Crystal; Symmetry; Method; Result
CdCrO4; C2/m; DFT (r2SCAN); "mh* at 16° from [10−1] 3.7 m_0; b-axis hole effective mass 4.1 m_0; mh* at 6° from [101] 6.3 m_0"
C4H3Cl4O4Rb; P-1; r2SCAN+rVV10; "mh* at 2° from [01−1] 7.3 m_0; mh* at 17° from [110] 14 m_0; mh* at 27° from [1−1−1] 25 m_0"